Simulation summary

Ti3O3N2 (space group Cmcm), temperature: 300, grain: 20, mass of: Ti, mass: 91.2 / Boltzmann equation in the hybrid HSE06, with Ti's mass set to 91.2 / direction-averaged lattice thermal conductivity κ_lat at 300 K from the HSE06 phonon BTE with one element's atomic mass altered 9.36 W/m·K / lattice thermal conductivity along the most conductive direction at 300 K from the Boltzmann transport equation (HSE06, atomic mass of one element changed) 10.49 W/m·K / smallest eigenvalue of κ_lat (HSE06, phonon BTE, T = 300 K, one element's mass altered) 7.67 W/m·K / lattice thermal conductivity anisotropy ratio κ_max/κ_min at 300 K (BTE, HSE06, one element's mass changed) 1.37 / HSE06-BTE mean phonon thermal conductivity κph at 300 K with no isotope disorder and the mass of one element substituted 9.41 W/m·K / average fractional linewidth Γ/ω at T = 300 K from the HSE06 phonon BTE with a fictitious mass for one atomic species 2.66 %
MnGa2O4 (space group Fd-3m) / r2SCAN+U / D_calc 5.68 g cm⁻³ / formation energy with respect to competing phases -48 meV atom⁻¹
calcite-type FeBO3 / HSE06 with independent particles / Abbe number from the HSE06 band structure 18.1 / electronic contribution to the relative permittivity from HSE06 bands at the independent-particle level 3.96 / linear absorption coefficient at a wavelength of 193 nm from HSE06 hybrid-functional bands 37.64 per μm
Ag2SnSeS2 (space group Cc) / HSE06 / V/N 25.9 Å³ per atom
Ti2SnO6 (space group P-31m), gap: HSE06, wavelength: 589, thickness: 500 / r2SCAN / calculated EP at the smallest direct gap 0.02 eV
Sc2MgCu3 (space group P-3m1) / r2SCAN / net spin moment 0.00 μ_B/atom
KAlTe2 (space group I4/mcm) / TASK / excess of the minimum direct energy gap over Eg (DFT, TASK functional) 0.06 eV
TiCrAs2 (space group P-3m1) / r2SCAN / D_calc 6.08 g cm⁻³ / formation energy with respect to competing phases -2 meV atom⁻¹ / cohesion energy 4.21 eV/atom / DOS at EF 0.36 per eV per atom
Ti3CrAl2 (space group Cmmm) / time-dependent r2SCAN / energy of the dominant peak in the electron energy-loss spectrum from time-dependent DFT 17.4 eV
MnAs2O6 (space group P-31m) / r2SCAN / ΔEf -1.53 eV/atom
D022-TiGa3 (space group I4/mmm), (110) surface / r2SCAN / WF 4.23 eV
Li2Ca2Ge5O13 (space group P-1) / r2SCAN / r2SCAN electronic dielectric constant 2.91
malayaite (CaSnSiO5) / r2SCAN / ΔEf -2.75 eV/atom
ZnGeAsP (space group I212121), temperature: 300, mass of: P, mass: 74.9 / Boltzmann equation in r2SCAN, with P's mass set to 74.9 / off-diagonal share of the phonon thermal conductivity at 300 K from r2SCAN Boltzmann transport with one atomic species assigned a different mass 0.71 % / four-phonon scattering fraction for heat-carrying modes at 300 K from the Boltzmann transport equation with r2SCAN and an altered atomic mass for one element 7.3 % / κ-weighted median phonon MFP at 300 K with mass substitution on one element (Boltzmann transport, r2SCAN meta-GGA) 215.5 nm / κph,a (300 K, r2SCAN BTE, modified mass for one atomic species) 21.67 W/m·K / b-direction κph at 300 K from the Peierls–Boltzmann equation at the r²SCAN level, with one element assigned a different atomic mass 22.78 W/m·K / lattice thermal conductivity along the c axis at 300 K (BTE, r2SCAN, one element's mass modified) 23.06 W/m·K
hexagonal Ta2N (space group P-31m) / r2SCAN+rVV10 / V/N 13.2 Å³ per atom
Zr4SiC3 (space group P63/mmc) / phonons alone in r2SCAN, at 300 K / electron MFP at 300 K (r²SCAN, incl. SOC correction if any) 6.7 nm / phonon contribution to the electrical resistivity at 300 K at the r2SCAN level, with any spin-orbit coupling (SOC) correction included 29.62 μΩ cm
Al2Ge2O7 (space group C2/c) / Boltzmann equation in r2SCAN / coherence fraction κC/(κP + κC) at 300 K from r2SCAN BTE calculations 4.60 % / max-to-min anisotropy ratio of the phonon thermal conductivity at 300 K from r²SCAN BTE calculations 1.07 / smallest principal value of the lattice thermal conductivity tensor at 300 K calculated with the r²SCAN functional 11.63 W/m·K / average relative linewidth ⟨Γ/ω⟩ at 300 K from the r2SCAN phonon Boltzmann equation 1.26 % / isotropic average of the lattice thermal conductivity tensor at 300 K (Boltzmann transport, r2SCAN meta-GGA) 12.09 W/m·K
CdGaSbTe (space group Pmn21) / HSE06 / V/N 31.9 Å³ per atom
Ti2TaC (space group C2/m) / r2SCAN / V/N 14.3 Å³ per atom
MgFeGe2O6 (space group C2/c) / Boltzmann equation in r2SCAN+U (remark: without scattering by spins) / κL,max/κL,min at 300 K from the r²SCAN+U phonon BTE 1.63 / lowest directional κL at 300 K (r2SCAN+U, phonon BTE) 8.45 W/m·K / average lattice thermal conductivity at 300 K (r2SCAN+U) 10.32 W/m·K
(1 0 0)-oriented α-KNO3 surface / r2SCAN / surface energy γ 0.16 J/m2
Lu3AlO6 (space group R-3) / Boltzmann equation in r2SCAN / coherence fraction κC/(κP + κC) at 300 K from r2SCAN BTE calculations 3.56 % / max-to-min anisotropy ratio of the phonon thermal conductivity at 300 K from r²SCAN BTE calculations 1.13 / smallest principal value of the lattice thermal conductivity tensor at 300 K calculated with the r²SCAN functional 10.6 W/m·K / average relative linewidth ⟨Γ/ω⟩ at 300 K from the r2SCAN phonon Boltzmann equation 1.49 % / isotropic average of the lattice thermal conductivity tensor at 300 K (Boltzmann transport, r2SCAN meta-GGA) 11.50 W/m·K
Ni4TiGeO8 (space group F-43m) / Boltzmann equation in r2SCAN+U / proportion of κ_lat due to intermode phonon tunnelling at 300 K (Boltzmann transport, r²SCAN+U) 2.00 % / mean relative phonon linewidth at 300 K (BTE, r2SCAN+U) 1.10 %
Ag2InGaS4 (space group I-4) / Boltzmann equation in r2SCAN / coherence fraction κC/(κP + κC) at 300 K from r2SCAN BTE calculations 12.62 % / max-to-min anisotropy ratio of the phonon thermal conductivity at 300 K from r²SCAN BTE calculations 1.13 / minimum principal component of κph(300 K) from the BTE at the r²SCAN level 0.76 W/m·K / average relative linewidth ⟨Γ/ω⟩ at 300 K from the r2SCAN phonon Boltzmann equation 3.55 % / isotropic average of the lattice thermal conductivity tensor at 300 K (Boltzmann transport, r2SCAN meta-GGA) 0.83 W/m·K